Calculated properties

Within the study of adsorption in BEEF-vdW (on RPBE's structures), a (010) slab of Sr<sub>3</sub>NiCu<sub>2</sub> (Cmcm) is found to have a BEEF-vdW ensemble uncertainty in the H adsorption energy of 0.08 eV, a BEEF-vdW ensemble standard deviation of the N<sub>2</sub> adsorption energy of 0.20 eV and a BEEF-vdW ensemble spread of the difference between the H* and N<sub>2</sub>* binding energies of 0.14 eV.

Within the study of adsorption in BEEF-vdW (on RPBE's structures), a (100) slab of Pd<sub>5</sub>B<sub>2</sub> (C2/c) (slab: large) is found to have a BEEF-vdW ensemble uncertainty in the H adsorption energy of 0.12 eV, a BEEF-vdW ensemble uncertainty in the S adsorption energy of 0.13 eV and a BEEF-vdW ensemble uncertainty in the adsorption energy difference between H and S of 0.15 eV.

A (111) slab of L12 MgPt<sub>3</sub> was studied in the study of adsorption in BEEF-vdW (on RPBE's structures), where its BEEF-vdW ensemble uncertainty in the H adsorption energy equals 0.11 eV.